Computed values

Crystal	Space group	Method	Remark	Result
tetragonal BeCdSn2As4	I-4, #82	r2SCAN+rVV10	-	elastic stiffness C11 92.6 GPa; elastic stiffness C12 48.8 GPa; elastic stiffness C13 48.1 GPa; elastic stiffness C33 97.5 GPa; elastic stiffness C44 44.2 GPa; elastic stiffness C66 44.7 GPa
RbCeAgSe3	Cmcm	r2SCAN+rVV10	-	a-axis hole mass mh,a 0.60 mₑ; hole effective mass along c 2.2 mₑ; hole effective mass along the b axis 21 mₑ
monoclinic AgZnGaTe3	Cm, #8	r2SCAN+rVV10	-	Ag-site Vzz 2.25 ×10²¹ V/m²; Ag quadrupolar asymmetry parameter ηQ 0.68; Zn-site Vzz 1.34 ×10²¹ V/m²; Zn quadrupolar asymmetry parameter ηQ 0.73; absolute value of the nuclear quadrupole coupling constant of zinc 3.95 MHz; position of the highest-frequency peak in the zinc NQR spectrum 1.09 MHz
tetragonal SrPdSnGe2	I4mm, #107	r2SCAN meta-GGA	-	electronic density of states at the Fermi level N(EF) 0.34 per eV per atom
tetragonal TiFeRh4Zn2	P4/mmm, #123	r2SCAN meta-GGA	-	Ti 3d orbital occupancy per atom 2.8; centre of gravity of the occupied Ti 3d states with respect to the Fermi energy -2.61 eV; Fe 3d orbital occupancy per atom 6.4; centre of gravity of the occupied Fe 3d states with respect to the Fermi energy -3.66 eV; Rh 4d orbital occupancy per atom 8.5; centre of gravity of the occupied Rh 4d states with respect to the Fermi energy -2.60 eV
orthorhombic BaCuO2Br	Cmcm, #63	r2SCAN meta-GGA	-	mean atoms-in-molecules (AIM) charge on Ba 1.62 e; mean atoms-in-molecules (AIM) charge on Cu 1.27 e; mean atoms-in-molecules (AIM) charge on O -1.05 e; mean atoms-in-molecules (AIM) charge on Br -0.79 e
TiPd3Sn	Cmcm	r2SCAN meta-GGA	-	Ti-site Vzz -0.83 ×10²¹ V/m²; Ti quadrupolar asymmetry parameter ηQ 0.24; absolute value of the nuclear quadrupole coupling constant of titanium 4.94 MHz; position of the highest-frequency peak in the titanium NQR spectrum 1.05 MHz; Sn-site Vzz 2.60 ×10²¹ V/m²; Sn quadrupolar asymmetry parameter ηQ 0.38
orthorhombic ordered W0.5Mo0.5C	Imm2, #44	r2SCAN meta-GGA	-	imaginary part of the interband dielectric function at 0.5 eV 25; imaginary part of the interband dielectric function at 0.75 eV 20; imaginary part of the interband dielectric function at 1 eV 18; imaginary part of the interband dielectric function at 1.25 eV 17; imaginary part of the interband dielectric function at 1.5 eV 23; imaginary part of the interband dielectric function at 2 eV 19
orthorhombic UNp2O6	Immm, #71	r2SCAN shifted to the HSE06 gap	-	static refractive index n(0) 2.58; electronic contribution to the dielectric constant 6.67; refractive index at 589 nm 3.69; long-wavelength birefringence 0.586; birefringence (λ = 589 nm) 1.811; direct absorption edge (α = 1 μm⁻¹) 2.00 eV
monoclinic Sr8AsN4	C2/m, #12	r2SCAN+rVV10	metallic, and in good metals electrons carry most of the heat	K/G 2.18; longitudinal acoustic velocity 3.88 km s⁻¹; speed of sound (transverse waves) 2.07 km s⁻¹; average elastic wave velocity vm 2.31 km s⁻¹; Debye temperature (ΘD) 225 K; minimum lattice thermal conductivity 0.48 W/mK
orthorhombic SrSnO2	Pmmn, #59	r2SCAN+rVV10	-	calculated minimum direct band gap 1.39 eV; calculated Eg (with SOC) 1.33 eV
monoclinic K2TbDyTe4	P2/m, #10	r2SCAN+rVV10	4f levels left out	E above hull 0.0 meV atom⁻¹; crystal density 5.41 g/cc; formation energy with SOC -1.645 eV per atom